Simulation summary

MoO2Br2 adsorbed on (112)-oriented, Si-terminated tetragonal MoSi2 after prior adsorption of 5.6 I atoms/nm², 1.24 nm² cell | rev-vdW-DF2 (remark: the search may have missed a lower arrangement of the layer; a rough estimate, and no saddle) | energy for the molecule to squeeze through the adlayer, with the gas-phase molecule as zero: 0.17 eV
Al(C2H5)3 adsorbed on Al-terminated RuAl(100) precovered with 2.5 Me-amd per nm², 1.61 nm² cell, Me-amd: N,N'-dimethylacetamidinate | optB88-vdW//rev-vdW-DF2 (remark: a rough estimate, and no saddle; the path's top lies elsewhere) | energy for the molecule to squeeze through the adlayer, with the gas-phase molecule as zero: 0.05 eV
SiH3CH3 adsorbed on the Si-terminated TaSi2(10-12) surface pre-covered by 6.5 I nm⁻², 1.53 nm² cell | r2SCAN+rVV10//rev-vdW-DF2 (remark: a rough estimate, and no saddle; the path's top lies elsewhere) | energy for the molecule to squeeze through the adlayer, with the gas-phase molecule as zero: 1.20 eV
Ni(Me-amd)2 adsorbed on Al/Ni-terminated NiAl(110) precovered with 5.5 C2H5 per nm², 1.64 nm² cell, Me-amd: N,N'-dimethylacetamidinate | r2SCAN+rVV10//rev-vdW-DF2 (remark: a rough estimate, and no saddle) | energy for the molecule to squeeze through the adlayer, with the gas-phase molecule as zero: 0.41 eV